First-principles data

DFT (r2SCAN) run on Al1 Ga1 In2 S6 in C2/c finished: electron effective mass m_n* (density of states) = 0.57 mₑ, effective density of states in the conduction band at 300 K = 1.1e+19 per cm³, energy distance from the lowest conduction band to the next = 0.00 eV, valence-band hole effective mass = 2.1 mₑ, effective hole mass for density of states calculations = 3.1 mₑ, effective density of states in the valence band at 300 K = 1.4e+20 per cm³